| crystal | symmetry | theory | average volume per atom [Å³ per atom] |
|---|---|---|---|
| Ti3Pt3Ge2Sn | I-4m2 | PET-OMAD-S (machine-learned potential) | 18.0 |